W8NbMo (space group P-1) / PET-OMat-S (machine-learned potential) / formation energy: -0.03 eV/atom
orthorhombic CoIrNbRu (space group Pmmm), pressure: 1.5 GPa / DFT (r2SCAN) / lattice constant a: 3.757 Å / lattice constant b: 3.786 Å / lattice constant c: 3.848 Å / density: 13.50 g/cm³ / mean distance to the nearest neighbour: 2.667 Å / shortest distance from Ru to its first shell of neighbours: 2.667 Å
monoclinic ordered Si0.5Ge0.125Sn0.375 (space group P2) / PET-OMat-S (machine-learned potential) / volume: 26.2 Å³/atom
Cd4ZnS4Se (space group R3m), +1.2% biaxial strain in the (0001) plane / rev-vdW-DF2 / volume: 25.8 Å³/atom